[DFT (r2SCAN)] yttrium gold silicide (YAu4Si2) (Cmmm, #65): bulk resistivity times mean free path along the axis where the product is largest = 15.9 ×10⁻¹⁶ Ω m²